Calculated properties

When one impact of a neutral 25 eV Ar atom on (0001) surface of β-Si3N4 bearing 6.0 NH2 and 6.0 NH per nm² (incidence along the normal, b = 0.52 Å to H at height 0.9 Å above the top and b = 0.98 Å to N at the top, aimed 0.1 Å from the highest Si atom, slab at 0 K, depths referenced to the host's highest atom, positive below, negative above) is calculated with r²SCAN molecular dynamics (remark: one trajectory, not a mean), the depth of the projectile (at 1.2 fs) is -3.78 Å, the depth of the projectile (at 7.1 fs) is -3.13 Å, the depth of the projectile (at 13 fs) is -2.48 Å, the depth of the projectile (at 19 fs) is -1.86 Å, the depth of the projectile (at 25.7 fs) is -1.25 Å and the depth of the projectile (at 34 fs) is -0.64 Å.